DFT results

clean Ni(111), ordered monolayer of the alkyne C20H38 (R-C≡CH → RCC* + ½ H2, R = octadecyl), 4.81 molecules/nm², 1 per cell | BEEF-vdW on rev-vdW-DF2 geometries (remark: not checked against measurements; uncertain by about 0.2 μB) | change in the ferromagnetic slab's spin moment on coating: -1.2 μB per molecule